Q: What does TM give for monoclinic CdAt3 in C2?
A: The calculated band-gap energy is 1.32 eV.

Task: estimate the DD-RSH-CAM result for tetragonal LiBaSeH in P4/nmm.
Answer: calculated band-gap energy 3.48 eV

Task: estimate the HSE06 result for cubic Co4Hf3V in Im-3m.
Answer: calculated band-gap energy 0.00 eV

Q: What does GW (G₀W₀@PBEsol) give for orthorhombic Li3BrI2 in Imm2?
A: The calculated band-gap energy is 6.16 eV.

Task: estimate the WC result for orthorhombic Ni2TaAl3 in Cmmm.
Answer: calculated band-gap energy 0.00 eV

Task: estimate the PBEsol result for rhombohedral TlInBr3 in R3.
Answer: calculated band-gap energy 1.09 eV

Q: What does r2SCAN give for tetragonal ScInAl2N4 in P-4m2 (pressurized to 2.5 GPa)?
A: The calculated band-gap energy is 2.44 eV.

Task: estimate the evGW@r2SCAN result for trigonal MgHgS2 in P3m1.
Answer: calculated band-gap energy 1.98 eV